DFT results

Calculations on the (112̄0) rhombohedral Ga₄HgSb₄Te surface in R3m, rhombohedral (8.7 Å thick film) with HSE06 hybrid DFT yield a surface energy of 0.41 J/m2.
Calculations on the (010) orthorhombic ordered Pt₃Ge₁.₅Si₀.₅ surface in Amm2, orthorhombic (5.2 Å thick film) with BEEF-vdW (remark: doubtful: it includes the strain energy of another functional's geometry) yield a surface energy of 1.10 J/m2.